Computed values

Task: estimate the DFT-r2SCAN result for AlAuZr (space group P6₃mc).
Answer: Drude plasma frequency 1.98 eV, rms electron group velocity at E_F 3.06 ×10⁵ m/s, electrical resistivity times electron MFP 47.2 ×10⁻¹⁶ Ω m², smallest intraband plasma frequency 1.59 eV, maximum Drude plasma frequency 2.15 eV and resistivity × MFP along the best axis 44.8 ×10⁻¹⁶ Ω m²

Task: estimate the r2SCAN+rVV10 result for Ba4PAt3 (space group Cmmm).
Answer: Drude plasma frequency 2.45 eV, rms electron group velocity at E_F 4.46 ×10⁵ m/s, electrical resistivity times electron MFP 38.7 ×10⁻¹⁶ Ω m², smallest intraband plasma frequency 2.36 eV, maximum Drude plasma frequency 2.51 eV and resistivity × MFP along the best axis 35.3 ×10⁻¹⁶ Ω m²

Q: What does DFT-r2SCAN give for Sc2Fe6Ge3 (space group P-62m)?
A: The Drude plasma frequency is 1.84 eV, the rms electron group velocity at E_F is 1.83 ×10⁵ m/s, the electrical resistivity times electron MFP is 28.8 ×10⁻¹⁶ Ω m², the smallest intraband plasma frequency is 1.52 eV, the maximum Drude plasma frequency is 2.35 eV and the resistivity × MFP along the best axis is 18.4 ×10⁻¹⁶ Ω m².

Q: What does DFT-r2SCAN give for CuTb₂Ge₆ (space group Amm2)?
A: The Drude plasma frequency is 3.90 eV, the rms electron group velocity at E_F is 7.29 ×10⁵ m/s, the electrical resistivity times electron MFP is 25.6 ×10⁻¹⁶ Ω m², the smallest intraband plasma frequency is 2.89 eV, the maximum Drude plasma frequency is 4.42 eV and the resistivity × MFP along the best axis is 21.6 ×10⁻¹⁶ Ω m².